Simulation summary

sodium thallium iron oxide NaTl2FeO6 (P21/c) by r2SCAN+U => net magnetic moment 0.00 μB/atom
GdHfAl6 intermetallic (I4mm) by r2SCAN => volume 18.3 Å³/atom
hafnium tantalum boride HfTa2B6 (C2/m) by PBE => formation energy -0.78 eV/atom
sodium barium antimonide NaBaSb (Pnma) by HSE06 => calculated band gap 1.44 eV
EuB4O7 (Cm) by the learned potential PET-OMATPES, at its own relaxed structure and not DFT's => volume, as a learned potential alone relaxes it 8.84 Å³ per atom, formation energy, as a learned potential alone relaxes it -2.654 eV per atom, energy above rivals, as a learned potential alone relaxes it 141 meV per atom
AcNi2Sn2 (P21/m) by PBEsol => volume 20.7 Å³/atom
europium tantalum chromium boride EuTaCrB6 (Imm2) by r2SCAN => volume 10.3 Å³/atom
U2Pt intermetallic (Pnma) by r2SCAN => density 17.52 g/cm³, energy above competing phases 110 meV/atom, cohesive energy 5.99 eV/atom, states at Fermi level 0.96 per eV per atom
Rh3Ga intermetallic (Pm-3m) by r2SCAN => bulk modulus 238 GPa
CaLu2O4 (R-3m) by G₀W₀@r2SCAN (with r2SCAN's spin-orbit coupling added) => calculated least direct gap by G0W0 with spin-orbit coupling 6.17 eV, calculated excess of the least direct gap over the band gap by G0W0 with spin-orbit coupling 0.00 eV
Ti2Pt3Sn3 intermetallic (P63/mcm), spin-unpolarized by r2SCAN => formation energy -0.67 eV/atom
La3V4O12 (Pmm2) by PBE => volume 12.0 Å³/atom